Calculated properties

Q: What does r²SCAN give for a neutral S vacancy (site 2 of 7) in Ta2W2S7Te (P1) (24-atom cell)?
A: The average DOS within approximately ±0.4 eV of the Fermi level is 0.415 states/eV per atom.

Task: estimate the r²SCAN+rVV10 result for a neutral P-site vacancy (next to 2 B) in GaB₃N₂P₂ (Cm, #8) (32-atom host supercell).
Answer: average DOS within approximately ±0.4 eV of the Fermi level 0.142 states/eV per atom

Task: estimate the r²SCAN result for a Rh substitutional on Co in Fe₂CoGe (F4̄3m, #216) (1 in every 8 substituted).
Answer: average DOS within approximately ±0.4 eV of the Fermi level 0.569 states/eV per atom, spin polarisation in the vicinity of the Fermi level -24.42 %, net spin magnetization integrated over the cell 45.04 μB and largest local spin magnetic moment μ_spin 2.824 μB

Q: What does PBEsol give for a neutral Ni-site vacancy (11-fold site) in Fe₂Ni₇ (P6̄2m, #189) (27-atom host supercell)?
A: The average DOS within approximately ±0.4 eV of the Fermi level is 1.102 states/eV per atom, the spin polarisation in the vicinity of the Fermi level is -49.17 %, the net spin magnetization integrated over the cell is 28.5 μB and the largest local spin magnetic moment μ_spin is 2.671 μB.

Q: What does PBEsol give for Ta₄TiVO₁₂ (Cm, #8)?
A: The average DOS within approximately ±0.4 eV of the Fermi level is 0.391 states/eV per atom, the spin polarisation in the vicinity of the Fermi level is 2.59 % and the largest local spin magnetic moment μ_spin is 1.945 μB.

Task: estimate the PBEsol result for a neutral Zn-on-Mn antisite in MnAuZn2 (I-4m2) (32-atom cell).
Answer: average DOS within approximately ±0.4 eV of the Fermi level 0.403 states/eV per atom, spin polarisation in the vicinity of the Fermi level -26.28 %, net spin magnetization integrated over the cell 25.1 μB and largest local spin magnetic moment μ_spin 3.625 μB

Task: estimate the HSE06 result for a neutral Ca-site vacancy in CaRhZn (C2/m, #12) (36-atom host supercell).
Answer: average DOS within approximately ±0.4 eV of the Fermi level 0.373 states/eV per atom

Q: What does vdW-DF2 give for neutral interstitial W in ditungsten trinitride (W₂N₃) (Cm, #8) (30-atom host supercell) (remark: doubtful: the average over energy may be far from the value at the Fermi level itself, and can even change the other way)?
A: The average DOS within approximately ±0.4 eV of the Fermi level is 0.229 states/eV per atom.

Q: What does r²SCAN give for a neutral C interstitial in SrIn6Ga2 (P4/mmm) (36-atom cell)?
A: The average DOS within approximately ±0.4 eV of the Fermi level is 0.394 states/eV per atom.

Q: What does HSE06 give for Ga substituting for Ge in LaRh6Ge3As (P-6m2) (1 in 9)?
A: The average DOS within approximately ±0.4 eV of the Fermi level is 0.264 states/eV per atom.

Q: What does r²SCAN give for Na substituting for Cu (site 1 of 2) in famatinite Cu3SbS4 (I-42m) (1 in 12)?
A: The average DOS within approximately ±0.4 eV of the Fermi level is 0.221 states/eV per atom.

Q: What does r²SCAN give for Hf₃MnN (Cmcm, #63)?
A: The average DOS within approximately ±0.4 eV of the Fermi level is 0.793 states/eV per atom.

Task: estimate the PBEsol result for a neutral Ag-on-Ga antisite in ScAgGa (P-6m2) (36-atom cell).
Answer: average DOS within approximately ±0.4 eV of the Fermi level 0.630 states/eV per atom

Q: What does r²SCAN give for plumbic oxide (PbO₂) (Pnma, #62)?
A: The average DOS within approximately ±0.4 eV of the Fermi level is 0.554 states/eV per atom.

Task: estimate the PBEsol result for a neutral S-on-Rh antisite in PdRh₂S₄ (I4₁/amd, #141) (28-atom host supercell).
Answer: average DOS within approximately ±0.4 eV of the Fermi level 0.479 states/eV per atom

Task: estimate the r²SCAN+rVV10 result for ScZn₂ (P6₃/mmc, #194).
Answer: average DOS within approximately ±0.4 eV of the Fermi level 0.736 states/eV per atom

Task: estimate the r²SCAN+SOC result for a neutral Zr-on-Al antisite in Zr₆Al₂P (P31m, #157) (54-atom host supercell).
Answer: average DOS within approximately ±0.4 eV of the Fermi level 0.826 states/eV per atom

Q: What does r²SCAN give for a Sb substitutional on Se in NiCo₂Se₄ (I4₁/amd, #141) (1 in every 16 substituted)?
A: The average DOS within approximately ±0.4 eV of the Fermi level is 0.548 states/eV per atom.

Task: estimate the PBEsol result for PdAgTl₂Cl₆ (I4/m, #87).
Answer: average DOS within approximately ±0.4 eV of the Fermi level 0.218 states/eV per atom

Task: estimate the r²SCAN result for Ti₄WCo₃ (P4/mmm, #123).
Answer: average DOS within approximately ±0.4 eV of the Fermi level 0.965 states/eV per atom

Q: What does OFR2 give for LaCu₂Ag₂Si₂ (P2/m, #10)?
A: The average DOS within approximately ±0.4 eV of the Fermi level is 0.344 states/eV per atom.

Task: estimate the TASK result for Ru5Rh2Al7 (P2/m).
Answer: average DOS within approximately ±0.4 eV of the Fermi level 0.533 states/eV per atom

Task: estimate the r²SCAN result for MoRu₆Co₃ (P3m1, #156).
Answer: average DOS within approximately ±0.4 eV of the Fermi level 0.899 states/eV per atom, spin polarisation in the vicinity of the Fermi level -20.16 % and largest local spin magnetic moment μ_spin 1.954 μB

Q: What does PBEsol give for a neutral Pd-site vacancy (8-fold site) in Pd₃Te₄ (C2/m, #12) (28-atom host supercell)?
A: The average DOS within approximately ±0.4 eV of the Fermi level is 0.524 states/eV per atom.